DFT results

Task: estimate the r²SCAN result for a (01$\bar{1}$8) slab of ZnAlAsSe (space group R3m).
Answer: surface energy γ 0.65 J/m²

Task: estimate the r2SCAN+rVV10 result for a (11$\bar{2}$1) slab of AlB2-type YB$_2$ (space group P6/mmm).
Answer: vacuum work function 2.59 eV

Task: estimate the r2SCAN+U (on a learned potential's structures, which DFT didn't relax again where its forces were small, with any size correction from that potential's own relaxations) result for Cs$_3$Fe$_2$F$_9$ (space group P6$_3$/mmc).
Answer: activation energy for fluorine migration by the vacancy mechanism along the most favourable path 0.479 eV

Q: What does r2SCAN+rVV10 give for Pt2Bi3Sb (space group P21)?
A: The magnetic moment per atom is 0.00 μB/atom.